Calculated properties

heavily doped InSb (F-43m) with 3.12% substitution of In by Zn ([Zn] = 4.5×10²⁰ cm⁻³), periodic impurity array (q = 0), undoped r2SCAN+rVV10 latt. params., w/o SOC by DFT (r2SCAN) (remark: not checked against measurements) → number of free holes per dopant 1
BN in the cubic F-43m structure with 1.56% of the B atoms replaced by Be (1.3×10²¹ cm⁻³), without spin-orbit coupling, periodic arrangement of neutral dopant atoms, undoped bulk r2SCAN cell dimensions by TASK on r2SCAN geometries (remark: not checked against measurements) → number of free holes per dopant 1
heavily doped SiGe (F-43m) with 1.56% substitution of Ge by Be ([Be] = 3.7×10²⁰ cm⁻³), ordered alloy, periodic dopants in charge state q = 0, undoped lattice parameters from r2SCAN, w/o SOC by DFT (r2SCAN) (remark: not checked against measurements) → number of free holes per dopant 2
boron-doped Si₃Ge (P-4m2) containing 1.9×10²⁰ cm⁻³ of substitutional B_Si (0.521% of that sublattice), ordered alloy, supercell with periodic neutral dopants, site neighbouring 4 Si, lattice constants from r2SCAN for the undoped host, -42m site, no spin-orbit by DFT (r2SCAN) (remark: not checked against measurements; another form is close in energy, and other methods may prefer it) → number of free holes per dopant 1
beryllium-doped Si₃Ge (P-4m2) containing 7.5×10²⁰ cm⁻³ of substitutional Be_Ge (6.25% of that sublattice), ordered alloy, periodic dopants in charge state q = 0, undoped lattice parameters from r2SCAN, w/o SOC by LAK on r2SCAN geometries (remark: not checked against measurements) → number of free holes per dopant 2
InSb (F-43m) with C on 6.25% of the Sb sites (9.0×10²⁰ cm⁻³), periodic array of neutral dopants, at the undoped r2SCAN+rVV10 lattice, no spin-orbit coupling by HSE06 on r2SCAN geometries (remark: not checked against measurements) → number of free holes per dopant 1, calculated band gap of the undoped host 0.320 eV
heavily doped InSb (F-43m) with 3.12% substitution of In by Be ([Be] = 4.5×10²⁰ cm⁻³), periodic impurity array (q = 0), undoped r2SCAN+rVV10 latt. params., w/o SOC by HSE06 on r2SCAN geometries (remark: not checked against measurements) → number of free holes per dopant 1, calculated band gap of the undoped host 0.317 eV
GaAlAs2 (P-4m2) with Si on 3.12% of the As sites (6.8×10²⁰ cm⁻³), ordered alloy, periodic array of neutral dopants, at the undoped r2SCAN lattice, no spin-orbit coupling by LAK on r2SCAN geometries (remark: not checked against measurements) → number of free holes per dopant 1
2H-WSe2 (P63/mmc) with P on 2.08% of the Se sites (6.7×10²⁰ cm⁻³), bulk layered crystal, periodic array of neutral dopants, at the undoped r2SCAN+rVV10 lattice, no spin-orbit coupling by LAK on r2SCAN+rVV10 geometries (remark: not checked against measurements) → number of free holes per dopant 1
Ge (Fd-3m) substitutionally doped with 1.4×10²¹ cm⁻³ Mg (3.12 at.%), periodically repeated neutral dopants, lattice constants fixed at the undoped r2SCAN values, no SOC, L-point conduction band edge by TASK on r2SCAN geometries (remark: not checked against measurements) → number of free holes per dopant 2
heavily doped AlP (F-43m) with 1.56% substitution of Al by Mg ([Mg] = 3.8×10²⁰ cm⁻³), without spin-orbit coupling, periodic arrangement of neutral dopant atoms, undoped bulk r2SCAN cell dimensions by LAK on r2SCAN geometries (remark: not checked against measurements; one dopant per cell can't show mixed charge states) → number of free holes per dopant 1
R3m γ-InSe with 3.12% Zn_In (Zn concentration 5.3×10²⁰ cm⁻³), bulk layered crystal, periodic neutral dopants, site beside 3 Se and 1 In (lower half of its layer, along z), undoped r2SCAN+rVV10 lattice, site symmetry 3m, no SOC by LAK on r2SCAN+rVV10 geometries (remark: not checked against measurements; another form is close in energy, and other methods may prefer it) → number of free holes per dopant 1
P-doped 2H-MoSe₂ (P63/mmc) with 1% of Se sites substituted (3.2×10²⁰ cm⁻³), bulk layered structure, periodically repeated neutral impurities, r2SCAN+rVV10 lattice of the pure host, spin-orbit coupling not included by TASK on r2SCAN+rVV10 geometries (remark: not checked against measurements) → number of free holes per dopant 1
zinc-doped InAlP₂ (P-4m2) containing 3.4×10²⁰ cm⁻³ of substitutional Zn_In (3.12% of that sublattice), ordered alloy, periodic dopants in charge state q = 0, undoped lattice parameters from r2SCAN, w/o SOC by DFT (r2SCAN) (remark: not checked against measurements) → number of free holes per dopant 1
BN in the cubic F-43m structure with 3.12% of the B atoms replaced by Be (2.7×10²¹ cm⁻³), without spin-orbit coupling, periodic arrangement of neutral dopant atoms, undoped bulk r2SCAN cell dimensions by TASK on r2SCAN geometries (remark: not checked against measurements) → number of free holes per dopant 1
Ca-doped GaAs (F-43m, 6.25% of Ga sites substituted, 1.4×10²¹ cm⁻³), without spin-orbit coupling, periodic arrangement of neutral dopant atoms, undoped bulk r2SCAN cell dimensions by TASK on r2SCAN geometries (remark: not checked against measurements) → number of free holes per dopant 1
As-doped 2H-MoTe₂ (P63/mmc) with 1.56% of Te sites substituted (4.1×10²⁰ cm⁻³), bulk layered structure, periodically repeated neutral impurities, r2SCAN+rVV10 lattice of the pure host, spin-orbit coupling not included by LAK on r2SCAN+rVV10 geometries (remark: not checked against measurements) → number of free holes per dopant 1
V-doped 2H-MoSe₂ (P63/mmc) with 4.17% of Mo sites substituted (6.7×10²⁰ cm⁻³), bulk layered structure, periodically repeated neutral impurities, r2SCAN+rVV10 lattice of the pure host, spin-orbit coupling not included by TASK on r2SCAN+rVV10 geometries (remark: not checked against measurements) → number of free holes per dopant 1
heavily doped InAs (F-43m) with 3.12% substitution of In by Hg ([Hg] = 5.6×10²⁰ cm⁻³), periodic impurity array (q = 0), undoped r2SCAN+rVV10 latt. params., w/o SOC by LAK on r2SCAN geometries (remark: not checked against measurements) → number of free holes per dopant 1
AlSb (F-43m) with Zn on 1.56% of the Al sites (2.7×10²⁰ cm⁻³), periodic array of neutral dopants, at the undoped r2SCAN+rVV10 lattice, no spin-orbit coupling by DFT (r2SCAN) (remark: not checked against measurements) → number of free holes per dopant 1
γ-InSe:Zn (R3m) with 6.25% of In replaced by Zn (1.1 × 10^21 cm^-3), bulk layered crystal, periodic neutral dopants, site beside 3 Se and 1 In (lower half of its layer, along z), undoped r2SCAN+rVV10 lattice, site symmetry 3m, no SOC by TASK on r2SCAN+rVV10 geometries (remark: not checked against measurements; another form is close in energy, and other methods may prefer it) → number of free holes per dopant 1
BP (F-43m) with C on 6.25% of the P sites (2.7×10²¹ cm⁻³), periodic array of neutral dopants, at the undoped r2SCAN lattice, no spin-orbit coupling by DFT (r2SCAN) (remark: not checked against measurements) → number of free holes per dopant 1
AlAs (F-43m) with Be on 1.56% of the Al sites (3.4×10²⁰ cm⁻³), periodic array of neutral dopants, at the undoped r2SCAN lattice, no spin-orbit coupling by DFT (r2SCAN) (remark: not checked against measurements) → number of free holes per dopant 1
γ-InSe:As (R3m) with 6.25% of Se replaced by As (1.1 × 10^21 cm^-3), bulk layered crystal, periodic neutral dopants, site beside 3 In (lower half of its layer, along z), undoped r2SCAN+rVV10 lattice, site symmetry 3m, no SOC by TASK on r2SCAN+rVV10 geometries (remark: not checked against measurements; another form is close in energy, and other methods may prefer it) → number of free holes per dopant 1